First-principles data

When a neutral Ge-on-Sn antisite in SnGe3Te4 [R3m] (32-atom cell, from the pure elements) is calculated with r²SCAN+rVV10+SOC (remark: doubtful: it includes the strain energy of another functional's geometry), the energy of formation is 0.4 eV. When ordered Cd0.2Hg0.2Mg0.6Se [No. 8] is calculated with HSE06, the median optical transition energy is 6.202 eV. When Cs2MoOF5 [No. 107] is calculated with RS-DDH, the calculated band-gap energy is 6.1 eV. When a neutral missing Ta atom in tantalum tungsten carbide (Ta2W3C5) [No. 38] (30-atom supercell) is calculated with r2SCAN, the mean radial shift ⟨Δr⟩ of the defect's first neighbours (negative if inward) is 0.136 angstrom and the maximum host-atom displacement Δr_max is 0.171 angstrom. We ran r2SCAN on Ni substituting for Ga (site 2 of 2) in β-Ga2Se3 [Cc] (1 in 12) and found that its total magnetization of the cell is 3 Bohr magnetons and its largest local magnetic moment (spin contribution) is 1.424 Bohr magnetons. When the Ti8N3O2 (1 1 0) surface [No. 12] (15.1-Å-thick slab) is calculated with r2SCAN, the D(E) averaged from about 0.2 eV below to about 0.2 eV above E_F is 0.666 states/eV per atom. We ran MACE-MPA-0 (machine-learned potential) on Ru3Co5Ni2 intermetallic [No. 8] and found that its E_form is 0.1 eV atom⁻¹. We ran PBEsol on hafnium iron platinum antimonide (Hf2FePtSb2) [No. 122] and found that its incompressibility is 154 GPa. When a neutral missing O atom in Hg2Zn2OF6 [No. 227] (pure-element reservoirs, 44-atom supercell) is calculated with PBEsol, the energy of formation is 1.8 eV. We ran r²SCAN+SOC on a neutral Ga vacancy (site 3 of 4) in Ga6P2As3Sb [Pmm2] (24-atom cell, from the pure elements) (remark: doubtful: it includes the strain energy of another functional's geometry) and found that its energy of formation is 3.8 eV. When a neutral Bi-on-Y antisite (11-fold site) in Y6CuBi2 [P31m] (27-atom cell) is calculated with r2SCAN (remark: doubtful: two programs disagree under PBEsol), the D(E) averaged from about 0.4 eV below to about 0.4 eV above E_F is 0.666 states/eV per atom, the total magnetization of the cell is 10.82 Bohr magnetons and the largest local magnetic moment (spin contribution) is 0.532 Bohr magnetons. We ran PBEsol on Ti13Ni2 intermetallic [No. 2] and found that its calculated band-gap energy is 0.0 eV.